DFT results

## monoclinic Ga(SO4)F (space group C2/c, No. 15)
r²SCAN+rVV10 results
incompressibility: 81 GPa

## trigonal SrCuBeGaSe4 (space group P3_1, No. 144)
r2SCAN results
incompressibility: 55 GPa